Simulation summary

At the r²SCAN+rVV10 shifted to the HSE06 gap level, C6H4Cl2O2S in P2_1/c shows a refractive index at 589 nm in a direction 38° from the a axis of 1.68, a refractive index for 589 nm light polarised parallel to the b-axis of 1.90 and a principal refractive index at 589 nm (axis inclined 39° to c) of 1.95. According to r²SCAN shifted to the HSE06 gap, Na3MnOS3 in Cmc21 has a refractive index along the a axis at 589 nm of 2.91, a refractive index for 589 nm light polarised parallel to the b-axis of 2.86 and a refractive index n_c at 589 nm of 2.21.